| compound | method | remark | result |
|---|---|---|---|
| RuAl (100) on CuFeO<sub>2</sub> (01-12) | r²SCAN+rVV10 with HSE06 band edges | this method failed a lab check: a barrier's change between two metals on one substrate | E<sub>c</sub> − E<sub>F</sub> at the interface 0.783 eV; E<sub>F</sub> − E<sub>v</sub> at the interface 0.933 eV |
| NiTe<sub>2</sub>/1L PdSe<sub>2</sub> junction | r²SCAN+rVV10 with HSE06 band edges | this method failed a lab check: a barrier's change between two contacts, against spectra | E<sub>c</sub> − E<sub>F</sub> at the interface 0.942 eV; E<sub>F</sub> − E<sub>v</sub> at the interface 1.30 eV |
| MgF<sub>2</sub> (100) with a Ta (110) overlayer | r²SCAN+rVV10 with HSE06 band edges | - | E<sub>c</sub> − E<sub>F</sub> at the interface 2.62 eV |
| Ag (111) on ScTaO<sub>4</sub> (110), lattice match 2 | r²SCAN+rVV10 with HSE06 band edges | this method failed a lab check: a barrier's change between two metals on one substrate | E<sub>c</sub> − E<sub>F</sub> at the interface 1.89 eV; E<sub>F</sub> − E<sub>v</sub> at the interface 3.91 eV |
| Pt<sub>2</sub>Si (112) on SiO<sub>2</sub> (100) [P4<sub>1</sub>2<sub>1</sub>2] | r²SCAN+rVV10 with HSE06 band edges | this method failed a lab check: a barrier's change between two metals on one substrate | E<sub>c</sub> − E<sub>F</sub> at the interface 4.16 eV; E<sub>F</sub> − E<sub>v</sub> at the interface 3.39 eV |
| V (110) on Cu<sub>2</sub>CdGeS<sub>4</sub> (010) | r²SCAN+rVV10 with HSE06 band edges | this method failed a lab check: a barrier's change between two metals on one substrate | E<sub>c</sub> − E<sub>F</sub> at the interface 0.389 eV; E<sub>F</sub> − E<sub>v</sub> at the interface 1.31 eV |
| P4/mbm YB4(100) on R3m MoS2(0001) | r²SCAN+rVV10 with HSE06 band edges | this method failed a lab check: a barrier's change between two metals on one substrate | E<sub>c</sub> − E<sub>F</sub> at the interface 0.559 eV; E<sub>F</sub> − E<sub>v</sub> at the interface 0.852 eV |
| Fm-3m Cu(110) on R-3m CaUO4(10-11) | r²SCAN+rVV10 with HSE06 band edges | this method failed a lab check: a barrier's change between two metals on one substrate | E<sub>c</sub> − E<sub>F</sub> at the interface 0.593 eV; E<sub>F</sub> − E<sub>v</sub> at the interface 2.99 eV |